When O vacancy decorated with 2 F atoms near the amorphous SiO2/amorphous InGaZnO4 interface (at a depth of 0.3 Å in amorphous SiO2 from interface 1) is calculated with HSE06 (remark: one site in one model; a nearby site is lower; a lower state of another sort isn't counted; includes a wider rearrangement of the stack; not checked against measurements), the F binding energy, positive when bound, referenced to 2 separate F_i 3.8 Å into a-SiO2, EF at the VBM of a-InGaZnO4 is 1.86 eV.